DFT results

crystal; symmetry; case; theory; density of states N(E) averaged over approximately EF ± 0.2 eV [states/eV per atom]
Zr2TiNb6; Fmmm; at 6 GPa; PBEsol; 1.564